Q: What does PET-OMat-S (machine-learned potential) give for Sr2CaIr (Pnma)?
A: The lowest zone-center optical phonon frequency (negative if imaginary) is 41.16 cm⁻¹.

Q: What does PBEsol give for the (11-20) face of IrCdRbCl6 (P312, no. 149) (13.0 Å thick)?
A: The surface formation energy is 0.4 J/m2.

Task: estimate the PBEsol result for Zn3BeS4 (P-43m, no. 215).
Answer: compression modulus 83 GPa

Q: What does N12 give for neutral N at an interstitial site (N_i) in Cu3Ni8 (C2/m, no. 12) (33-atom host supercell, Ni-rich regime) (remark: doubtful: it includes the strain energy of another functional's geometry)?
A: The defect formation energy is 0.4 eV.

Q: What does BLYP give for the (101) surface of Nb2Co2In (P4/mbm) (5.6 Å film)?
A: The calculated bandgap is 0.0 eV.

Q: What does mBEEF give for AuCu3-type uranium trialuminide (remark: not the ground state)?
A: The N(E) within ~0.4 eV of E_F is 1.416 states/eV per atom, the DOS spin polarization near E_F is 59.58 % and the highest spin magnetic moment among all atomic sites is 2.083 μ_B.

Q: What does r2SCAN+D3(BJ)-ATM+SOC give for ordered Ta1.5Nb0.5Ru (Amm2, no. 38)?
A: The formation energy per atom is -0.3 eV per atom.

Q: What does mTASK give for an atomically thin sheet of CoFCl (P21/m, no. 11) (1-layer)?
A: The calculated bandgap is 2.7 eV.